DFT results

Compound & Symmetry & System & Theory & Remark & Result \\
\hline
ZrHfO4 & I-4m2 & on the lattice of ZrTiO4 & PBE & without LO-TO splitting & highest zone-center phonon frequency 720 cm-1 \\
Cr2HfAlN4 & P2/m & - & revPBE & - & density of states within about 0.2 eV of the Fermi level 0.191 states/eV per atom; spin polarisation near the Fermi level -49.33 %; largest spin moment on one atom 2.546 μB \\
Ga3Al3Sb4As2 & Pmm2 & - & LDA & - & formation energy -0.18 eV/atom \\
ordered W0.5Mo0.5O3 & - & sheet & PBEsol & doubtful & electron affinity 7.57 eV \\